crystal, system, theory, remark, highest zone-center phonon [cm-1]
4H-Ag, -2% (0001) biaxial strain, LDA, without LO-TO splitting, 188